Simulation summary

According to r²SCAN, the (102) surface of K2ZrTe3 (P21/m) has a surface formation energy of 0.3 J/m^2. At the r2SCAN+rVV10 level, the neutral v_Bi defect in Ag2BiSbSe4 (I-4m2) (under bismuth-rich conditions) shows a ΔE_f of 1.0 eV.